At the r²SCAN level, wurtzite CdS (P63mc) with Br on 6.25% of the S sites (1.2×10²¹ cm⁻³) (periodic array of neutral dopants, at the undoped r2SCAN+rVV10 lattice, site symmetry 3m) (remark: not checked against measurements) shows a mean nearest-neighbor distance of Br of 2.804 Å, a shortest nearest-neighbor distance of Br of 2.790 Å, a longest nearest-neighbor distance of Br of 2.846 Å, a displacement of Br from the lattice site of 0.06 Å and a mean nearest-neighbor distance of the replaced atom in the undoped host of 2.534 Å.